{"compound": "tetragonal AlSiGeTaO8", "space_group": "I-4m2", "method": "DFT-PBE", "remark": "doubtful: it includes the strain energy of another functional's geometry", "AlSi2TaO8–AlGe2TaO8 mixing energy (I-4m2 endmembers as reference) [meV/atom]": -15.88}